First-principles data

| Crystal | Symmetry | System | Theory | Remark | Result | observed |
|---|---|---|---|---|---|---|
| KNaMn2Fe2As4 | Cmm2 | - | GGA-PBEsol | - | volume 18.3 A^3/atom | - |
| Ni5Ag2 | C2/m | - | PET-OMat-S (machine-learned potential) | - | ΔHf 0.19 eV per atom | - |
| GeSb2Se2Te2 | R3m | atomically thin sheet, 1L | HSE06 | doubtful | ionization energy 5.91 eV | - |
| phenacite-type Ge3N4 | - | - | GGA-PBE | - | volume 12.7 A^3/atom | - |
| Ti4AlSi3 | I4/mmm | - | GGA-PBEsol | - | density of states N(E) averaged over approximately EF ± 0.4 eV 0.629 states/eV per atom | - |
| Sn | P63/mmc | phosphorus at a substitutional site (P_Sn) (site 1 of 2), 3.12% P-doped | r²SCAN | - | density of states N(E) averaged over approximately EF ± 0.4 eV 0.126 states/eV per atom | - |
| Mg2C2O3S3 | C2 | - | GGA-PBEsol | - | calculated widest band gap in the vicinity of the Fermi level 2.485 eV; calculated HOMO-LUMO gap 2.485 eV | - |
| Tl2ZnI2Cl2 | P21 | - | PET-OMAD-S (machine-learned potential) | - | bulk modulus 13 GPa | - |
| IrPd2NiSi2 | P3m1 | (11-20) facet, 5.9 Å thick | GGA-PBE | doubtful: it includes the strain energy of another functional's geometry | E_surf 1.63 J/m^2 | - |
| BaSrTiPbO6 | Pmm2 | - | revPBE | - | calculated energy band gap 1.14 eV | - |
| InAlCTe | R3m | (11-20) facet, 7.7 Å thick | HSE06@PBE | - | ionization energy 5.32 eV | - |
| TiAu4 | I4/m | (110) surface, 9.1 Å film | SevenNet-0 (machine-learned potential) | - | E_surf 0.66 J/m^2 | - |
| InAlPSb | R3m | - | GGA-PBEsol | - | volume 27.0 A^3/atom | - |
| In3AlGa2P3As3 | P31m | (10-10) facet, 6.2 Å thick | HSE06@PBE | - | conduction band minimum below the vacuum level 4.19 eV | - |
| GaIn2NAs2 | I-4m2 | (100) surface, 6.0 Å film | GGA-PBE | - | mean nearest-neighbour (NN) spacing 2.348 angstrom; film thickness t from the outermost nuclear positions 4.856 angstrom; minimum nearest-neighbour distance 2.181 angstrom | - |
| MgZnO2 | P-4m2 | - | MACE-MPA-0 (machine-learned potential) | - | bulk modulus 120 GPa | - |
| hexagonal WO3 | P6/mmm | (11-20) surface, 12.4 Å film | r²SCAN | - | conduction band minimum below the vacuum level 6.28 eV | WO3 (P21/c): electron affinity 6.4 eV |
| KNbS2 | P63/mmc | (11-20) surface, 3.4 Å film | MACE-MPA-0 (machine-learned potential) | - | E_surf 0.67 J/m^2 | - |
| BIn3Sb2As2 | Amm2 | - | GGA-PBE | - | density of states N(E) averaged over approximately EF ± 0.4 eV 0.137 states/eV per atom | - |
| TaNb3P4 | Cm | - | GGA-PBEsol | - | unit-cell parameter a 11.76 angstrom; b 3.321 angstrom; lattice constant c 6.628 angstrom; volumetric mass density 7.804 g/cm^3; mean nearest-neighbour (NN) spacing 2.515 angstrom; lattice parameter β (conventional cell) 106.4 degrees | - |
| B20 CoSi | P213 | substitutional zinc impurity at the cobalt site (Zn_Co), 1 in every 16 substituted | MACE-MPA-0 (machine-learned potential) | - | energy of substitution 2.61 eV | - |
| La2BiO2 | I4/mmm | neutral lanthanum monovacancy (V_La), supercell of 25 atoms | r²SCAN | doubtful: the average over energy may be far from the value at the Fermi level itself, and can even change the other way | density of states N(E) averaged over approximately EF ± 0.4 eV 0.250 states/eV per atom | - |
| TiSn4S10 | C2/m | atomically thin sheet, 1L | PBE+D3(BJ) | - | ΔHf -0.61 eV per atom | - |
| In4P3Sb | P3m1 | neutral indium monovacancy (V_In) (site 3 of 4), 32-atom simulation cell, with respect to the elemental phases | r²SCAN | doubtful | energy of formation 3.75 eV | - |
| Si3GeSn2 | P3m1 | (11-20) surface, 8.2 Å film, hydrogen-capped | r²SCAN | - | surface energy referenced to the bulk and molecular H2 0.002 J/m^2 | - |
| NaLiCO3 | C2/m | - | PBE+D4 | - | average electron effective mass 0.69 m_e | - |
| HfZrNbN3 | P3m1 | (11-20) facet, 9.5 Å thick | LDA | doubtful: it includes the strain energy of another functional's geometry | E_surf 3.06 J/m^2 | - |
| Hg2InGa3Se8 | C2 | - | GGA-PBEsol | - | average electron effective mass 0.10 m_e | - |
| hexagonal La2O3 | P-3m1 | (001) facet, 18.1 Å thick | HSE06 | - | calculated energy band gap 5.34 eV | bulk La2O3 (P-3m1): band gap 6.0 eV |
| WTiO4 | I-4m2 | - | GGA-PBE | - | unit-cell parameter a 3.932 angstrom; lattice constant c 8.708 angstrom; volumetric mass density 7.294 g/cm^3; mean nearest-neighbour (NN) spacing 1.968 angstrom; minimum nearest-neighbour distance 1.967 angstrom | - |
| YCrO3 | Pnma | (001) surface, 10.4 Å film | LDA | not the ground state | ionization energy 4.21 eV | - |
| Mo | - | (110)-oriented slab, ca. 9 Å thick, outermost molybdenum exchanged for tantalum | GGA-PBEsol | - | electron work function 4.87 eV | - |